First-principles data

PBEsol gives (Ta, Li) co-doped anatase TiO2 (3 Ta_Ti + 1 Li_Ti in 16 f.u.) (most stable configuration found, fully relaxed cell, orthorhombic Pmm2, parent anatase axes with a ≤ b) (remark: not checked against measurements; includes local shifts around the defects) an average Ti polar off-centering along a of 0.000 Å, an average polar displacement of Ti along b of 0.000 Å and a c component of the average Ti polar displacement of 0.037 Å.
LDA predicts that Sr4Ti3O10:La,Sc (RP structure, 1 La_Sr and 1 Sc_Ti per 2 f.u.) (lowest-energy configuration located, stress-free cell, space-group symmetry P1, ideal RP axes chosen with a ≤ b) (remark: not checked against measurements; the Ruddlesden-Popper cell can't hold tilts that may lower it; includes local shifts around the defects) has an average Ti polar off-centering along a of 0.004 Å, an average polar displacement of Ti along b of 0.015 Å and a c component of the average Ti polar displacement of 0.025 Å.
PBEsol gives perovskite BaTiO3 with 1 Bi_Ba and 1 Na_Ba substitutions in 8 formula units (stress-free monoclinic Cm phase, most stable ordering found, pseudocubic frame with a ≤ b ≤ c) (remark: not checked against measurements; functionals give different space groups; includes local shifts around the defects) an average Ti polar off-centering along a of 0.012 Å, an average polar displacement of Ti along b of 0.012 Å and a c component of the average Ti polar displacement of 0.217 Å.
LDA predicts that the 8-formula-unit perovskite BaTiO3 cell containing 2 Gd in place of Ba and 1 vacant Ba site (zero-stress geometry in P4mm, lowest-energy atomic arrangement found, axes chosen so that apc ≤ bpc ≤ cpc) (remark: not checked against measurements; functionals give different forms of the perovskite cell; includes local shifts around the defects) has an average Ti polar off-centering along a of 0.000 Å, an average polar displacement of Ti along b of 0.000 Å and a c component of the average Ti polar displacement of 0.228 Å.
LDA predicts that a superlattice built from repeated rutile TiO2/SnO2 (101) bilayers (1/3 cation-layer stacking, stress-free Pc structure, axes of the ideal rutile cell) (remark: not checked against measurements; undoped rutile TiO2 comes out much too soft) has an average Ti polar off-centering along a of 0.118 Å, an average polar displacement of Ti along b of 0.000 Å, a c component of the average Ti polar displacement of 0.055 Å and an ionic dipole moment per unit volume from formal charges of 6.2 μC cm⁻².
r2SCAN+rVV10 predicts that perovskite CaTiO3 with 1 Na for Ca and 1 Nb for Ti in 8 formula units (one quasi-random cell, stress-free, space group P1, pseudocubic axes a ≤ b ≤ c) (remark: not checked against measurements; the perovskite cell's tilts and polarity may come from its cation order; includes local shifts around the defects) has an average Ti polar off-centering along a of 0.017 Å, an average polar displacement of Ti along b of 0.012 Å and a c component of the average Ti polar displacement of 0.073 Å.
r2SCAN+rVV10 predicts that a (001) superlattice of perovskite SrTiO3 and SrZrO3 (3 and 1 cation planes in turn, stress-free, space group Pc, pseudocubic axes a ≤ b) (remark: not checked against measurements; its symmetry isn't settled; omits the quantum motion that keeps real SrTiO3 non-polar) has an average Ti polar off-centering along a of 0.083 Å, an average polar displacement of Ti along b of 0.083 Å and a c component of the average Ti polar displacement of 0.005 Å.
PBEsol gives perovskite BaTiO3 with 1 In for Ti and 1 F for O in 8 formula units (lowest arrangement found, stress-free, space group P1, pseudocubic axes a ≤ b ≤ c) (remark: not checked against measurements; includes local shifts around the defects) an average Ti polar off-centering along a of 0.092 Å, an average polar displacement of Ti along b of 0.120 Å and a c component of the average Ti polar displacement of 0.067 Å.
LDA gives the anatase polymorph of TiO2 doped substitutionally with 1 B (for Ti) and interstitially with 1 H per 16 formula units (most stable arrangement identified, P1 cell fully relaxed at 0 GPa, ideal anatase axis convention with a ≤ b) (remark: not checked against measurements; includes local shifts around the defects) an average Ti polar off-centering along a of 0.006 Å, an average polar displacement of Ti along b of 0.010 Å, a c component of the average Ti polar displacement of 0.009 Å and an ionic dipole moment per unit volume from formal charges of 13.4 μC cm⁻².
PBEsol gives Bi/F co-substituted rutile TiO2 (1 Ti-site Bi and 1 O-site F per 16 f.u.) (minimum-energy configuration among those examined, no residual stress, sp. gr. P1, rutile parent-cell axes (a ≤ b)) (remark: not checked against measurements; the rutile cell can't hold a distortion that may lower it; functionals disagree on whether it's polar; undoped rutile TiO2 comes out much too soft; includes local shifts around the defects) an average Ti polar off-centering along a of 0.027 Å, an average polar displacement of Ti along b of 0.048 Å and a c component of the average Ti polar displacement of 0.012 Å.
LDA gives Ta/N co-doped BaTiO3 perovskite (1 Ta replacing Ti and 1 N replacing O per 8 f.u.) (stress-free monoclinic Cm phase, most stable ordering found, pseudocubic frame with a ≤ b ≤ c) (remark: not checked against measurements; includes local shifts around the defects) an average Ti polar off-centering along a of 0.069 Å, an average polar displacement of Ti along b of 0.069 Å and a c component of the average Ti polar displacement of 0.094 Å.
PBEsol gives rutile TiO2 with 2 Ti replaced by Sc and 1 by Mo in a supercell of 16 formula units (lowest-energy configuration in the search, zero-stress geometry, symmetry Cm, a ≤ b along the parent rutile axes) (remark: not checked against measurements; the rutile cell can't hold a distortion that may lower it; functionals give different space groups; undoped rutile TiO2 comes out much too soft; includes local shifts around the defects) an average Ti polar off-centering along a of 0.022 Å, an average polar displacement of Ti along b of 0.037 Å and a c component of the average Ti polar displacement of 0.000 Å.
PBEsol gives perovskite BaTiO3 with 1 Sc_Ti and 1 Nb_Ti substitutions in 8 formula units (stress-free monoclinic Cm phase, most stable ordering found, pseudocubic frame with a ≤ b ≤ c) (remark: not checked against measurements; includes local shifts around the defects) an average Ti polar off-centering along a of 0.076 Å, an average polar displacement of Ti along b of 0.076 Å and a c component of the average Ti polar displacement of 0.142 Å.
LDA predicts that the 8-formula-unit perovskite SrTiO3 cell containing 2 Er in place of Ti and 1 vacant O site (most favorable arrangement found, cell and ions relaxed, space group P1, referred to pseudo-cubic axes a ≤ b ≤ c) (remark: not checked against measurements; omits the quantum motion that keeps real SrTiO3 non-polar; includes local shifts around the defects) has an average Ti polar off-centering along a of 0.017 Å, an average polar displacement of Ti along b of 0.056 Å and a c component of the average Ti polar displacement of 0.076 Å.
r2SCAN+rVV10 predicts that perovskite CaTiO3 containing 2 K-for-Ca substitution(s) and 1 O vacancy among 8 formula units (lowest-energy configuration found, zero stress, space group Pm, pseudocubic axes with a ≤ b ≤ c) (remark: not checked against measurements; the perovskite cell's tilts and polarity may come from its cation order; includes local shifts around the defects) has an average Ti polar off-centering along a of 0.000 Å, an average polar displacement of Ti along b of 0.017 Å and a c component of the average Ti polar displacement of 0.065 Å.